First-principles data

LiNbO2 in P63/mmc (+1.6% biaxial strain in the (11-20) plane) was studied in HSE06 hybrid DFT, where its calculated lowest direct bandgap equals 2.253 eV.
Within DFT (PBEsol), GeSiCSn in P3m1 (at 5 GPa) is found to have a calculated band gap E_g of 0.00 eV.
CuNi3Ti4 in No. 47 was studied in PET-OMat-S (machine-learned potential), where its G_H equals 28.66 GPa, its VRH-averaged elastic modulus E equals 80.78 GPa, its ν_H equals 0.409, its polycrystalline longitudinal sound velocity equals 5.357 km/s, its isotropic aggregate V_S equals 2.102 km/s and its Debye temperature from elastic constants equals 295.7 K.
Within DFT-LDA, Cd4MgSeTe4 in No. 44 (remark: doubtful: it includes the strain energy of another functional's geometry) is found to have a ΔE_f of -0.49 eV atom⁻¹.
Al2La2Se in No. 12 was studied in HSE06 hybrid DFT, where its calculated band gap E_g equals 0.00 eV.
Within DFT-LDA, In3Ta in No. 139 is found to have an electronic density of states near the Fermi level (within about 0.2 eV) of 0.368 states/eV per atom and a ⟨v_F⟩ of 3.391 10⁵ m/s.
Within vdW-DF3-opt1, MnPbRhTi in No. 216 is found to have a B_0 of 185 GPa.
In3GaTe2SeS in Cm (+6.75% shear strain between [001] and [010]) was studied in r2SCAN+D3(BJ), where its softest optical mode frequency at q = 0 (negative if unstable) equals 38.85 1/cm.
Ge2MoSi4Ti2 in No. 21 was studied in r2SCAN meta-GGA, where its atomic volume equals 14.3 Å³ per atom.
Within r2SCAN meta-GGA, CsKLi2Se4Zr in No. 3 (uniaxially strained by -2% along [100]) is found to have a unit cell dimension a of 6.211 Å, a b-axis length of 6.327 Å, a lattice constant c of 7.565 Å, a density ρ of 3.566 g/cc, a nearest-neighbor distance averaged over all atoms of 2.788 Å and a min. K–1NN distance of 3.540 Å.
Within OFR2, YNb2B6 in P6/mmm is found to have a ΔE_f of -0.73 eV atom⁻¹.
Bi2CaO6Zr in No. 148 was studied in r2SCAN meta-GGA, where its atomic volume equals 15.3 Å³ per atom.